Calculations on beta-MoB [Cmcm] with r²SCAN yield an ωp of 6.87 eV, a vF,rms of 6.62 ×10⁵ m/s, a ρ·λ of 7.29 ×10⁻¹⁶ Ω m², a minimum plasma frequency of 6.10 eV, an ωp,max of 7.66 eV and a resistivity × MFP along the best axis of 5.70 ×10⁻¹⁶ Ω m².
Calculations on PdAu3Ga2 [C2/m] with r²SCAN yield an ωp of 5.49 eV, a vF,rms of 8.53 ×10⁵ m/s, a ρ·λ of 14.6 ×10⁻¹⁶ Ω m², a minimum plasma frequency of 4.97 eV, an ωp,max of 5.91 eV and a resistivity × MFP along the best axis of 12.5 ×10⁻¹⁶ Ω m².
With r²SCAN, we obtain for Cu₂MnInS₄ [I-42m] an ωp of 2.40 eV, a vF,rms of 3.24 ×10⁵ m/s, a ρ·λ of 31.1 ×10⁻¹⁶ Ω m², a minimum plasma frequency of 2.35 eV, an ωp,max of 2.48 eV and a resistivity × MFP along the best axis of 29.0 ×10⁻¹⁶ Ω m².
With r²SCAN, we obtain for MgNi₅Al₄ [P4/mmm] an ωp of 6.17 eV, a vF,rms of 6.18 ×10⁵ m/s, a ρ·λ of 8.28 ×10⁻¹⁶ Ω m², a minimum plasma frequency of 5.67 eV, an ωp,max of 6.41 eV and a resistivity × MFP along the best axis of 7.58 ×10⁻¹⁶ Ω m².
Calculations on Lu7Pd2Te2 [Imm2] with r²SCAN yield an ωp of 2.13 eV, a vF,rms of 2.35 ×10⁵ m/s, a ρ·λ of 29.1 ×10⁻¹⁶ Ω m², a minimum plasma frequency of 0.88 eV, an ωp,max of 3.41 eV and a resistivity × MFP along the best axis of 11.9 ×10⁻¹⁶ Ω m².
Calculations on Sc₃Cu₄Sn₄ [Immm] with r²SCAN yield an ωp of 3.03 eV, a vF,rms of 5.72 ×10⁵ m/s, a ρ·λ of 33.1 ×10⁻¹⁶ Ω m², a minimum plasma frequency of 2.31 eV, an ωp,max of 3.59 eV and a resistivity × MFP along the best axis of 25.3 ×10⁻¹⁶ Ω m².
With r²SCAN, we obtain for LaRh₃Ge₂ [P6/mmm] an ωp of 4.46 eV, a vF,rms of 7.45 ×10⁵ m/s, a ρ·λ of 19.8 ×10⁻¹⁶ Ω m², a minimum plasma frequency of 2.72 eV, an ωp,max of 6.70 eV and a resistivity × MFP along the best axis of 9.40 ×10⁻¹⁶ Ω m².
Calculations on La2NiRuB2N2 [P-4m2] with r²SCAN yield an ωp of 3.56 eV, a vF,rms of 5.20 ×10⁵ m/s, a ρ·λ of 21.0 ×10⁻¹⁶ Ω m², a minimum plasma frequency of 3.20 eV, an ωp,max of 3.73 eV and a resistivity × MFP along the best axis of 18.4 ×10⁻¹⁶ Ω m².